Computed values

Calculations on an O atom (bonded to 4 In; 3.10 Å from the defect) at an O vacancy (charge 0; the missing O was bonded to 4 In; nearest metals In at 1.6 Å, In at 1.8 Å, In at 2.4 Å, In at 2.5 Å and In at 3.7 Å) in amorphous In2O3 with r²SCAN (remark: not checked against measurements; a learned potential made the glass; with the core hole its sign may differ) yield a ΔE<sub>B</sub>(O 1s, initial state) with respect to the pristine-film O average of 0.30 eV and an initial-state O 1s core-level binding energy shift relative to the same atom in the defect-free structure of 0.10 eV.
Calculations on an O atom (bonded to 2 In, 1 Ga and 1 Zn; 2.82 Å from the defect) at an O vacancy holding two H (charge 0; as two H on metals; the missing O was bonded to 2 In and 1 Zn; nearest metals In at 2.0 Å, In at 2.4 Å, Zn at 3.2 Å, Ga at 3.3 Å and Ga at 3.6 Å) in glassy InGaZnO<sub>4</sub> with r²SCAN (remark: not checked against measurements; a learned potential made the glass; with the core hole its sign may differ) yield a ΔE<sub>B</sub>(O 1s, initial state) with respect to the pristine-film O average of -0.08 eV and an initial-state O 1s core-level binding energy shift relative to the same atom in the defect-free structure of -0.05 eV.
With r²SCAN, we obtain for an O atom (bonded to 1 In, 1 Ga and 1 Zn; 2.50 Å from the defect) at an O vacancy holding one H (charge -1; as H on metal; the missing O was bonded to 1 In, 1 Ga and 2 Zn; nearest metals Ga at 1.5 Å, Zn at 1.9 Å, Zn at 2.6 Å, In at 2.7 Å and Ga at 3.6 Å) in amorphous mixed oxide of indium, gallium and zinc in the atomic proportions 1:3:2 (remark: not checked against measurements; a learned potential made the glass; it may ionize in a larger cell; metals trap two of the electrons, and in HSE06 such forms are almost never as stable as charge +1; without the cell's charged background, about 0.2 eV higher per unit of positive charge; with the core hole its sign may differ) a ΔE<sub>B</sub>(O 1s, initial state) with respect to the pristine-film O average of -0.28 eV and an initial-state O 1s core-level binding energy shift relative to the same atom in the defect-free structure of -0.11 eV.
Calculations on an O atom (neighbours Zn at 1.88 Å (which has 3 O), Zn at 2.05 Å (4 O), Zn at 2.06 Å (4 O), In at 2.19 Å (6 O); 3.36 Å from the defect) at an O vacancy holding one H (charge +1; as H on metal; the missing O was bonded to 1 In and 3 Zn; nearest metals Zn at 1.9 Å, Zn at 1.9 Å, Zn at 2.5 Å, In at 2.7 Å and In at 3.3 Å) in amorphous indium-zinc oxide (1:3 In:Zn) with r²SCAN (remark: not checked against measurements; a learned potential made the glass; the structure isn't a minimum in HSE06; without the cell's charged background, about 0.2 eV higher per unit of positive charge; with the core hole its sign may differ) yield a ΔE<sub>B</sub>(O 1s, initial state) with respect to the pristine-film O average of 0.60 eV and an initial-state O 1s core-level binding energy shift relative to the same atom in the defect-free structure of 0.30 eV.
Calculations on an O atom (bonded to 2 In and 1 Ga; 3.31 Å from the defect) at an O vacancy holding one H (charge -1; as H on metal; the missing O was bonded to 4 In; nearest metals Ga at 1.7 Å, In at 1.7 Å, In at 1.8 Å, In at 3.2 Å and Zn at 3.6 Å) in amorphous mixed oxide of indium, gallium and zinc in the atomic proportions 4:1:1 with r²SCAN (remark: not checked against measurements; a learned potential made the glass; it may ionize in a larger cell; metals trap two of the electrons, and in HSE06 such forms are almost never as stable as charge +1; without the cell's charged background, about 0.2 eV higher per unit of positive charge; with the core hole its sign may differ) yield a ΔE<sub>B</sub>(O 1s, initial state) with respect to the pristine-film O average of 0.11 eV and an initial-state O 1s core-level binding energy shift relative to the same atom in the defect-free structure of -0.06 eV.
Calculations on an O atom (bonded to 1 In and 2 Ga; to 3 Ga without the defect; 4.00 Å from the defect) at interstitial H (charge -1; as a hydroxyl; nearest metals Ga at 2.5 Å, Ga at 2.5 Å, Ga at 2.7 Å, Ga at 3.0 Å and Ga at 3.1 Å) in amorphous In-Ga oxide (In:Ga = 1:5) with r²SCAN (remark: not checked against measurements; a learned potential made the glass; metals trap two of the electrons, and in HSE06 such forms are almost never as stable as charge +1; includes a lasting rearrangement of the glass; without the cell's charged background, about 0.2 eV higher per unit of positive charge; with the core hole its sign may differ) yield a ΔE<sub>B</sub>(O 1s, initial state) with respect to the pristine-film O average of -0.21 eV and an initial-state O 1s core-level binding energy shift relative to the same atom in the defect-free structure of -0.31 eV.
With r²SCAN, we obtain for an O atom (bonded to 1 In, 1 Ga and 1 Zn; 3.27 Å from the defect) at interstitial H (charge -1; as a hydroxyl; nearest metals Ga at 2.4 Å, Zn at 2.7 Å, Ga at 2.8 Å, Zn at 2.8 Å and Zn at 3.0 Å) in amorphous mixed oxide of indium, gallium and zinc in the atomic proportions 3:1:1 (remark: not checked against measurements; a learned potential made the glass; it may ionize in a larger cell; metals trap two of the electrons, and in HSE06 such forms are almost never as stable as charge +1; includes a lasting rearrangement of the glass; without the cell's charged background, about 0.2 eV higher per unit of positive charge; with the core hole its sign may differ) a ΔE<sub>B</sub>(O 1s, initial state) with respect to the pristine-film O average of 0.06 eV and an initial-state O 1s core-level binding energy shift relative to the same atom in the defect-free structure of 0.08 eV.
With r²SCAN, we obtain for an O atom (bonded to 2 In and 2 Zn; 2.67 Å from the defect) at an O vacancy holding two H (charge 0; as two H on metals; the missing O was bonded to 2 In and 1 Zn; nearest metals Zn at 1.9 Å, In at 2.0 Å, In at 2.1 Å, In at 3.1 Å and In at 3.4 Å) in amorphous In-Zn oxide (In:Zn = 1:1) (remark: not checked against measurements; a learned potential made the glass; includes a lasting rearrangement of the glass; with the core hole its sign may differ) a ΔE<sub>B</sub>(O 1s, initial state) with respect to the pristine-film O average of 0.15 eV and an initial-state O 1s core-level binding energy shift relative to the same atom in the defect-free structure of -0.02 eV.
Calculations on an O atom (bonded to 2 In and 2 Zn; 2.99 Å from the defect) at interstitial H (charge -1; as a hydroxyl; nearest metals In at 2.6 Å, In at 2.7 Å, Zn at 2.8 Å, Ga at 2.8 Å and Zn at 3.2 Å) in amorphous In-Ga-Zn oxide (In:Ga:Zn = 2:1:1) with r²SCAN (remark: not checked against measurements; a learned potential made the glass; it may ionize in a larger cell; metals trap two of the electrons, and in HSE06 such forms are almost never as stable as charge +1; without the cell's charged background, about 0.2 eV higher per unit of positive charge; with the core hole its sign may differ) yield a ΔE<sub>B</sub>(O 1s, initial state) with respect to the pristine-film O average of -0.11 eV and an initial-state O 1s core-level binding energy shift relative to the same atom in the defect-free structure of 0.06 eV.
Calculations on an O atom (bonded to 2 In and 1 Zn; 3.27 Å from the defect) at interstitial H (charge +1; as a hydroxyl; nearest metals Zn at 2.4 Å, In at 2.4 Å, In at 2.7 Å, In at 2.8 Å and In at 3.0 Å) in amorphous mixed oxide of indium, gallium and zinc in the atomic proportions 4:2:3 with r²SCAN (remark: not checked against measurements; a learned potential made the glass; without the cell's charged background, about 0.2 eV higher per unit of positive charge; with the core hole its sign may differ) yield a ΔE<sub>B</sub>(O 1s, initial state) with respect to the pristine-film O average of -0.91 eV and an initial-state O 1s core-level binding energy shift relative to the same atom in the defect-free structure of 0.29 eV.
Calculations on an O atom (bonded to 2 In and 2 Zn; 3.46 Å from the defect) at interstitial H (charge +1; as a hydroxyl; nearest metals In at 2.6 Å, In at 2.7 Å, In at 2.7 Å, In at 2.8 Å and In at 3.0 Å) in amorphous indium-zinc oxide (5:1 In:Zn) with r²SCAN (remark: not checked against measurements; a learned potential made the glass; without the cell's charged background, about 0.2 eV higher per unit of positive charge; with the core hole its sign may differ) yield a ΔE<sub>B</sub>(O 1s, initial state) with respect to the pristine-film O average of 0.45 eV and an initial-state O 1s core-level binding energy shift relative to the same atom in the defect-free structure of 0.24 eV.
Calculations on an O atom (bonded to 1 In, 1 Ga and 1 Zn; 2.75 Å from the defect) at an O vacancy holding two H (charge 0; as two H on metals; the missing O was bonded to 2 In and 1 Ga; nearest metals Ga at 1.8 Å, In at 2.1 Å, In at 2.4 Å, Ga at 3.4 Å and Zn at 3.5 Å) in amorphous mixed oxide of indium, gallium and zinc in the atomic proportions 3:1:2 with r²SCAN (remark: not checked against measurements; a learned potential made the glass; with the core hole its sign may differ) yield a ΔE<sub>B</sub>(O 1s, initial state) with respect to the pristine-film O average of 0.26 eV and an initial-state O 1s core-level binding energy shift relative to the same atom in the defect-free structure of 0.03 eV.
With r²SCAN, we obtain for an O atom (bonded to 2 In, 1 Ga and 1 Zn; 3.46 Å from the defect) at an O vacancy (charge +2; the missing O was bonded to 1 In and 2 Ga; nearest metals In at 2.2 Å, Ga at 2.7 Å, Ga at 2.8 Å, In at 3.3 Å and Ga at 3.5 Å) in amorphous In-Ga-Zn oxide (In:Ga:Zn = 1:4:1) (remark: not checked against measurements; a learned potential made the glass; without the cell's charged background, about 0.2 eV higher per unit of positive charge; with the core hole its sign may differ) a ΔE<sub>B</sub>(O 1s, initial state) with respect to the pristine-film O average of 0.38 eV and an initial-state O 1s core-level binding energy shift relative to the same atom in the defect-free structure of 0.15 eV.
Calculations on an O atom (bonded to 3 In; to 4 In without the defect; 2.43 Å from the defect) at an O vacancy (charge +2; the missing O was bonded to 3 In; nearest metals In at 2.2 Å, In at 2.2 Å, In at 2.8 Å, In at 3.3 Å and In at 3.6 Å) in amorphous indium-zinc oxide (2:1 In:Zn) with r²SCAN (remark: not checked against measurements; a learned potential made the glass; includes a lasting rearrangement of the glass; without the cell's charged background, about 0.2 eV higher per unit of positive charge; with the core hole its sign may differ) yield a ΔE<sub>B</sub>(O 1s, initial state) with respect to the pristine-film O average of 0.01 eV and an initial-state O 1s core-level binding energy shift relative to the same atom in the defect-free structure of -0.26 eV.
With r²SCAN, we obtain for an O atom (neighbours Zn at 1.88 Å (which has 4 O), Zn at 1.94 Å (3 O), In at 2.11 Å (5 O), Zn at 2.41 Å (5 O); 3.21 Å from the defect) at an O vacancy (charge 0; the missing O was bonded to 1 Ga and 3 Zn; nearest metals Zn at 1.5 Å, Zn at 1.6 Å, Zn at 1.9 Å, Ga at 2.6 Å and Zn at 3.1 Å) in amorphous In-Ga-Zn oxide (In:Ga:Zn = 1:3:6) (remark: not checked against measurements; a learned potential made the glass; includes a lasting rearrangement of the glass; with the core hole its sign may differ) a ΔE<sub>B</sub>(O 1s, initial state) with respect to the pristine-film O average of -0.34 eV and an initial-state O 1s core-level binding energy shift relative to the same atom in the defect-free structure of -0.68 eV.
With r²SCAN, we obtain for an O atom (bonded to 1 In and 2 Ga; 3.94 Å from the defect) at interstitial H (charge -1; as H on metal; nearest metals Ga at 1.5 Å, Ga at 2.5 Å, In at 2.6 Å, In at 3.0 Å and In at 3.1 Å) in amorphous In-Ga-Zn oxide (In:Ga:Zn = 2:2:1) (remark: not checked against measurements; a learned potential made the glass; usually not the lowest form at this charge; includes a lasting rearrangement of the glass; without the cell's charged background, about 0.2 eV higher per unit of positive charge; with the core hole its sign may differ) a ΔE<sub>B</sub>(O 1s, initial state) with respect to the pristine-film O average of 0.37 eV and an initial-state O 1s core-level binding energy shift relative to the same atom in the defect-free structure of 0.12 eV.